Simulation summary

HSE06 ΔSCF on r²SCAN+rVV10 geometries predicts that a C atom (in C6H15O6Si; bonded to H, 2 O and C) of the adsorbed product of the step O-Si(OEt)3* + O3 → O-Si(OEt)2(OCHMe-OOOH)* (earlier: Si(OEt)4 binds at O-H and loses OEt as EtOH) on α-cristobalite SiO2(101) surface with 4.9 single silanol groups per nm² (coverage 0.61 per nm²) (remark: its lab check passed, but had no case like this; the product may have lower forms) has a C 1s binding energy (referenced to the vacuum level of the adsorbate-free surface, calibrated to one measured line) of 294.25 eV.

RPBE on rescaled r²SCAN geometries gives (111) cleavage through a layer of substitutional Y on Ir sites in Ir (Fm-3m) (3.91 Y per nm² or 1 per 4 primitive cells of the plane, neutral cell, cut between atomic planes 2.22 Å apart) (remark: not checked against measurements) an ideal work of separation to form two relaxed surfaces of 3.16 J/m^2.

r²SCAN-D4/SMD//B3LYP-D4 gives the aqueous cleavage of the Si-O bond of Si(CH3)(OH)2-OSi(OH)3 (a cluster model of a low-k organosilicate) by F⁻ with NH4⁺ (3 further explicit waters, etchant at 1 mol/L, its parts already together, associative path) (remark: this method missed its lab check) a G(reactant complex) − G(separated reactants) at 25 °C of -6.4 kJ/mol, a first transition-state free energy referenced to the reactants at infinite separation (silicon–fluorine bond formation, 25 °C) of 44.5 kJ/mol, a relative Gibbs energy of the intermediate adduct (25 °C, separated reactants taken as zero) of 34.7 kJ/mol, a Gibbs energy at 25 °C of the second transition state, where the silicon–oxygen bond breaks, referenced to infinitely separated reactants of 51.0 kJ/mol and a G(product complex) − G(separated reactants) at 25 °C of 17.1 kJ/mol.

HSE06 predicts that a vacancy of Si next to interstitial F in 4H-SiC (P63mc) (on the quasi-cubic site of Si, net spin 2 μB at charge -1 and 1 μB at charge -2) (remark: the spin is unsure; from an extrapolated curve; such barriers missed their lab check, and real ones can be far lower) has a classical barrier for electron capture at charge state -1 (configuration-coordinate diagram) of 0.02 eV.

r²SCAN on r²SCAN+rVV10 geometries predicts that an F atom (in F4Ta; bonded to Ta; one of 2 alike) of reacted TaF5 (split into F4Ta (on Si and Ti) and F (on Ti)) on bare, unpassivated (001) surface of the C54 polymorph of TiSi2 (coverage 0.64 per nm²) (remark: the thin slab distorts; the surface is metastable, as it has a lower form; other products may be lower) has a Bader effective charge of fluorine in the ground state of -0.65 e, a net Bader charge of the core-ionized fluorine atom, core-hole charge included of 0.02 e, a ΔN_Bader of the adsorbate (core-hole state minus ground state, overestimates charge transfer) of 0.75 and a range (max − min) of F 1s shifts over like atoms in the initial-state approximation of 0.08 eV.

transition-state theory on RPBE with PBEsol's prefactor gives a lone Ta adatom on stepped Pt(111) at the B step (triangular microfacet) (remark: the same calculation in r2SCAN+rVV10 missed its lab check on barriers; the adatom is metastable, as it's lower once it enters or rearranges the surface) an on-terrace surface-diffusion hopping rate per path at 25 °C of 3.7e+09 s⁻¹, an on-terrace surface-diffusion hopping rate per path at 100 °C of 1.5e+10 s⁻¹ and an on-terrace surface-diffusion hopping rate per path at 250 °C of 6.8e+10 s⁻¹.

B3LYP-D4/C-PCM predicts that the first intermediate in the aqueous cleavage of the B-O bond of B(OH)F-OSi(OH)3 (a cluster model of borosilicate glass) by HF2⁻ with NH4⁺ (3 further explicit waters, etchant at 1 mol/L, its parts already together, associative path; at this point: adduct) has a B–O distance to the leaving group of 1.439 Å.

HSE06 on r²SCAN geometries predicts that an O atom (bonded to 2 Ga and 1 Zn; 3.56 Å from the defect) at an O vacancy holding one H (charge +1; as H on metal; the missing O was bonded to 3 Ga; nearest metals Ga at 1.8 Å, Ga at 1.8 Å, Ga at 3.3 Å, Ga at 3.4 Å and Ga at 3.4 Å) in amorphous In-Ga-Zn oxide (In:Ga:Zn = 1:3:2) (remark: such values missed their lab check; a learned potential made the glass) has a ¹⁷O C_Q of 4.23 MHz.